Computed values

We ran HSE06 on a neutral N vacancy (site 1 of 2) in Al5N4As (space group Cm) (30-atom cell) and found that its density of states within about 0.4 eV of the Fermi level is 0.070 states/eV per atom.
We ran HSE06 on michenerite (BiPdTe) and found that its density of states within about 0.4 eV of the Fermi level is 0.375 states/eV per atom.
When PbMg$_{2}$Ba$_{2}$Ge (space group Imma) is calculated with PBEsol, the density of states within about 0.4 eV of the Fermi level is 0.238 states/eV per atom, the shear modulus (Hill average) is 21.52 GPa, the Young's modulus (Hill average) is 52.89 GPa, the highest zone-centre vibration of the computed cell is 243.9 cm⁻¹, the energy of mixing from BaMgPb and BaMgGe in the P4/nmm structure is 16.75 meV/atom and the Poisson's ratio (Hill average) is 0.229.
We ran LDA on the neutral point defect O$_{\mathrm{i}}$ in PbSiO$_{3}$ (space group P2/c) (60-atom cell, from the pure elements) (remark: doubtful: it includes the strain energy of another functional's geometry) and found that its formation energy is 1.1 eV.